Simulation summary

compound, symmetry, theory, shear modulus [GPa], Young's modulus [GPa]
MnPd6Bi, P4/mmm, r2SCAN+rVV10, 49, 133